Computed values

Formula  System  Theory  Remark  Initial-state part of BE(O 1s) − BE(substrate O 1s) [eV]
bare hexagonal La2O3(0001)  O atom (in C5H7O2; bonded to C, and to 3 La of the surface) of reacted acetylacetone (enol) (split into C5H7O2 (on La) and H (on O)), coverage 0.83 per nm²  r2SCAN ΔSCF on r2SCAN+rVV10 geometries  its lab check passed, but had no case like this; the substrate's O line converged slowly; other products may be lower  2.03
(101)-oriented α-cristobalite SiO2 with a single-silanol surface concentration of 4.9 × 10¹⁴ cm⁻²  surface O atom (bonded to Si, and to Sb of the adsorbate; 0.4 Å below the adsorbate-free surface's top heavy atom) beside the adsorbed product of the step O-H* + SbBr3 → O-SbBr2* + HBr, coverage 0.61 × 10¹⁴ cm⁻²  r2SCAN ΔSCF on r2SCAN+rVV10 geometries  its lab check passed, but had no case like this; the product may have lower forms  -0.21